Simulation summary

Within PBEsol on HSE06 geometries, Nb replacing Al in alpha-alumina [R-3c] (charge +1, spin 1/2, about C1 symmetry, nucleus: Al with 6 O at 1.84 to 1.98 Å, 3.29 Å from the atom with the most spin) (remark: the isotropic part lacks core polarization) is found to have an isotropic component of the aluminum-27 hyperfine interaction of 25.7 MHz and an axial part b of the aluminum-27 hyperfine interaction (A∥ = A<sub>iso</sub> + 2b) of 1.45 MHz.
Within PBEsol on HSE06 geometries, the complex formed by C replacing N and Y replacing Al in wurtzite aluminum nitride (charge 0, spin 1/2, about C3v symmetry, nucleus: Al with 4 N at 1.89 to 1.95 Å, 7.15 Å from the atom with the most spin) (remark: the isotropic part lacks core polarization) is found to have an isotropic component of the aluminum-27 hyperfine interaction of 1.30 MHz and an axial part b of the aluminum-27 hyperfine interaction (A∥ = A<sub>iso</sub> + 2b) of 0.32 MHz.